Calculated properties

Within DD-RSH-CAM, Ru at the Mg position (Ru_{Mg}) in ordered Mg0.125Zn0.875Se (F-43m, No. 216) (alloy with an ordered atomic arrangement) is found to have a zero phonon line (hole capture at charge -1) of 2.41 eV, a relaxation energy (hole capture at charge -1) of 0.18 eV, a mean phonon energy (hole capture at charge -1) of 26 meV, a lower bound on the Huang Rhys factor (hole capture at charge -1) of 7.0, a classical barrier to nonradiative capture (hole capture at charge -1) of 6.73 eV and an emission peak if radiative (hole capture at charge -1) of 2.22 eV.

Within HSE06, a regular N atom (as a self-trapping site) near the interface of SiO2 on Si3N4 (3.1 Å into the amorphous Si3N4 from interface 1, at a site bonded to 3 Si, Fermi level at the VBM of amorphous Si3N4) (remark: one site in one model; not checked against measurements) is found to have a formation energy from the neutral site as built (charge 0) of 0.00 eV, a formation energy from the neutral site as built (charge -1) of 3.36 eV and a formation energy from the neutral site as built (charge -2) of 7.22 eV.

A Ga atom (with a share of the trapped electrons; neighbours O at 1.91, 1.97 and 1.97 Å; nearest metal Zn at 2.44 Å; 1.59 Å from the defect) at an O vacancy (charge 0; the missing O was bonded to 1 Ga and 3 Zn; nearest metals Ga at 1.6 Å, Zn at 1.7 Å, Zn at 2.6 Å, Zn at 2.8 Å and Ga at 3.2 Å) in Ga-Zn-O in the amorphous phase (Ga:Zn at. ratio 1:5) was studied in LAK on r2SCAN geometries (remark: such values missed their lab check; a learned potential made the glass), where its quadrupole coupling C_Q of ⁷¹Ga equals -28.6 MHz and its field-gradient asymmetry η equals 0.65.

Within HISS, Rh on Ga's site in beta-Ga2O3 (C2/m) (on the Ga site with 6 O neighbours at a mean 2.00 Å, net spin 2 μB at charge +2 and 1 μB at charge +1) (remark: such values missed their lab check) is found to have a relaxation energy (charge +2, from the geometry of charge +1) of 0.78 eV, a Huang Rhys factor (charge +2, from the geometry of charge +1) of 16, an effective phonon energy (charge +2, along the +2/+1 configuration coordinate) of 40 meV, a relaxation energy (charge +1, from the geometry of charge +2) of 0.84 eV, a Huang Rhys factor (charge +1, from the geometry of charge +2) of 16 and an effective phonon energy (charge +1, along the +2/+1 configuration coordinate) of 43 meV.

PH3 adsorbed on the clean Ni(100) surface (molecular adsorption, coverage 1.04 nm⁻²) was studied in rev-vdW-DF2 (remark: at best metastable, as a reacted form is lower in r2SCAN+rVV10), where its shortest bond from adsorbate P to surface Ni equals 2.12 Å.

SiH3Cl* → SiH2Cl* + H* on Si-terminated C54-TiSi2(111) with preadsorbed CH3 at 10.3 nm⁻² (A = 1.36 nm²) was studied in harmonic transition-state theory on RPBE//rev-vdW-DF2 (remark: the surface itself rearranges; the layer rearranges into a lower form than its reference; the layer has a lower arrangement that the search missed; counts from the reactant's rearranged layer; the top may be too high, as its layer is in a higher form than the reactant's; may include a further rebuilding of the surface; the barrier may be too low, as DFT didn't follow the whole path; the reactant is unbound in this method, so this means little), where its log10 of the forward rate constant in s⁻¹ (200 °C) equals -21.6, its log10 of the forward rate constant in s⁻¹ (300 °C) equals -16.0 and its log10 of the forward rate constant in s⁻¹ (400 °C) equals -12.1.

Within HSE06 ΔSCF on r2SCAN+rVV10 geometries, a C atom (in C4H10AlO; bonded to H, O and 2 C) of the adsorbed product of the step O-H* + AlMe2(OiPr) → O-AlMe(OiPr)* + CH4 on hydroxylated (0001) surface of hexagonal La2O3 with 10.0 OH groups per nm² (at a coverage of 0.83/nm²) (remark: its lab check passed, but had no case like this; one of several forms of this termination; the surface is metastable, as it has a lower form; the product may have lower forms; a little less sure, as it converged slowly) is found to have a core-level C 1s binding energy (from the vacuum level of the adsorbate-free surface, calibrated to one measured line) of 290.43 eV.

Within r2SCAN, Li-substituted Pbca HfO2 (antipolar orthorhombic), Li/(all cations) = 6.25%, compensating O vacancy site fraction = 4.69% (σ = 0, single SQS configuration, Hf30Li2O61) (remark: not checked against measurements) is found to have an energy relative to the polar Pca21 phase of -6.6 meV per formula unit.

Within DD-RSH-CAM, Au at the Mg position (Au_{Mg}) in normal spinel magnesium aluminate is found to have a distance from the Au atom to its nearest neighbour, O (charge 0) of 1.99 Å, a displacement of the Au atom from the lattice site (charge 0) of 0.29 Å, a distance from the Au atom to its nearest neighbour, O (charge -1) of 2.15 Å and a displacement of the Au atom from the lattice site (charge -1) of 0.01 Å.

A Ga atom (bonded to 4 O and 1 H; to 4 O without the defect; 1.92 Å from the defect) at interstitial H (charge -1; as H on metal; nearest metals Zn at 1.7 Å, Ga at 1.9 Å, Zn at 2.1 Å, Ga at 2.4 Å and Zn at 2.9 Å) in amorphous In-Ga-Zn oxide (In:Ga:Zn = 1:3:6) was studied in r2SCAN (remark: not checked against measurements; a learned potential made the glass; usually not the lowest form at this charge; without the cell's charged background, about 0.2 eV higher per unit of positive charge; with the core hole its sign may differ), where its initial-state Ga 1s binding-energy shift (relative to its element's mean in the defect-free film) equals 0.40 eV and its initial-state Ga 1s binding-energy shift (relative to the same atom without the defect) equals -0.14 eV.

An I atom (in H2ISi; bonded to Si) of reacted SiH2I2 (split into FH2ISi (with F from the slab, with no bond to the surface) and I (on Zn)) on wurtzite ZnO(10-10) bearing 11.9 F per nm² after fluorination (at a coverage of 0.75/nm²) was studied in r2SCAN+rVV10 (remark: the surface is metastable, as it has a lower form; other products may be lower), where its bond length I-Si equals 2.43 Å and its height above the adsorbate-free surface's top heavy atom equals 3.1 Å.

An ordered monolayer of the carboxylic acid C9H18O2 (R-COOH → RCOO* + ½ H2, R = octyl) on bare ZrN(100) (4.77 molecules per nm², 1 per cell) was studied in optB88-vdW on rev-vdW-DF2 geometries (remark: not checked against measurements; noisy by about 0.05 eV), where its work function of the uncoated surface equals 2.71 eV.